{"compound": "clean monoclinic ZrO2(001)", "system": "ordered monolayer of the thiol C6H6S (R-SH → RS* + H*, R = phenyl, H* on a surface anion)", "method": "rev-vdW-DF2", "remark": "not checked against measurements; the surface may rebuild to a lower form; a small difference, which magnifies errors", "reaction energy per added molecule (on going from 2.48 to 3.73 per nm², negative if favourable) [eV]": -1.2}
{"compound": "bare tetragonal SrTiO3(001), SrO-ended", "system": "ordered monolayer of the thiol C6H6S (R-SH → RS* + H*, R = phenyl, H* on a surface anion)", "method": "BEEF-vdW on rev-vdW-DF2 geometries", "remark": "not checked against measurements; a small difference, which magnifies errors; at one density or more, protons moved, so the layer isn't quite the equation's product", "reaction energy per added molecule (on going from 3.30 to 4.95 per nm², negative if favourable) [eV]": -0.4}
{"compound": "bare SnO2(110) in the rutile structure", "system": "ordered monolayer of the carboxylic acid C19H38O2 (R-COOH → RCOO* + H*, R = octadecyl, H* on a surface anion)", "method": "r²SCAN+rVV10 on rev-vdW-DF2 geometries", "remark": "not checked against measurements; sensitive to the slab's thickness; a small difference, which magnifies errors; at one density or more, not every molecule is bonded to the surface; at one density or more, protons moved, so the layer isn't quite the equation's product", "reaction energy per added molecule (on going from 3.11 to 4.66 per nm², negative if favourable) [eV]": -2.5}
{"compound": "bare Al(111)", "system": "ordered monolayer of the phosphonic acid C12H27O3P (R-PO(OH)2 → RPO3* + H2, R = dodecyl)", "method": "r²SCAN+rVV10 on rev-vdW-DF2 geometries", "remark": "not checked against measurements; a thicker slab binds a little more weakly; a small difference, which magnifies errors", "reaction energy per added molecule (on going from 3.63 to 4.15 per nm², negative if favourable) [eV]": -4.6}
{"compound": "bare rutile TiO2(110)", "system": "ordered monolayer of the phosphonic acid C11H25O3P (R-PO(OH)2 → RPO3H* + H*, R = undecyl, H* on a surface anion)", "method": "optB88-vdW on rev-vdW-DF2 geometries", "remark": "not checked against measurements; sensitive to the slab's thickness; a small difference, which magnifies errors; at one density or more, not every molecule is bonded to the surface; at one density or more, protons moved, so the layer isn't quite the equation's product", "reaction energy per added molecule (on going from 3.49 to 5.23 per nm², negative if favourable) [eV]": -2.3}
{"compound": "clean rhenium (0001) surface", "system": "ordered monolayer of the amine C10H6F17N (R-NH2 → RNH2*, R = 1H,1H,2H,2H-perfluorodecyl)", "method": "rev-vdW-DF2", "remark": "not checked against measurements; a small difference, which magnifies errors", "reaction energy per added molecule (on going from 2.54 to 3.05 per nm², negative if favourable) [eV]": -0.8, "reaction energy per added molecule (on going from 3.05 to 3.81 per nm², negative if favourable) [eV]": -1.7}
{"compound": "pristine NiAl(110)", "system": "ordered monolayer of the carboxylic acid C11H5F17O2 (R-COOH → RCOO* + ½ H2, R = 1H,1H,2H,2H-perfluorodecyl)", "method": "r²SCAN+rVV10 on rev-vdW-DF2 geometries", "remark": "not checked against measurements; a small difference, which magnifies errors", "reaction energy per added molecule (on going from 2.47 to 2.89 per nm², negative if favourable) [eV]": -3.0, "reaction energy per added molecule (on going from 2.89 to 3.46 per nm², negative if favourable) [eV]": -2.1}
{"compound": "clean monoclinic HfO2(001)", "system": "ordered monolayer of the carboxylic acid C12H24O3 (R-COOH → RCOO* + H*, R = 11-hydroxyundecyl, H* on a surface anion)", "method": "optB88-vdW on rev-vdW-DF2 geometries", "remark": "not checked against measurements; the surface may rebuild to a lower form; a small difference, which magnifies errors; at one density or more, includes a rearrangement of the surface", "reaction energy per added molecule (on going from 2.53 to 3.79 per nm², negative if favourable) [eV]": -3.7}
{"compound": "clean gold (111) surface", "system": "ordered monolayer of the alcohol C18H38O (R-OH → RO* + ½ H2, R = octadecyl)", "method": "optB88-vdW on rev-vdW-DF2 geometries", "remark": "not checked against measurements; without the herringbone reconstruction; a small difference, which magnifies errors", "reaction energy per added molecule (on going from 3.92 to 4.58 per nm², negative if favourable) [eV]": -1.7, "reaction energy per added molecule (on going from 4.58 to 5.49 per nm², negative if favourable) [eV]": -1.1}
{"compound": "bare β-Ga2O3(010)", "system": "ordered monolayer of the thiol C12H26S (R-SH → RS* + H*, R = dodecyl, H* on a surface anion)", "method": "r²SCAN+rVV10 on rev-vdW-DF2 geometries", "remark": "not checked against measurements; the uncoated surface has a lower, rebuilt form; a small difference, which magnifies errors", "reaction energy per added molecule (on going from 1.46 to 2.91 per nm², negative if favourable) [eV]": -2.9}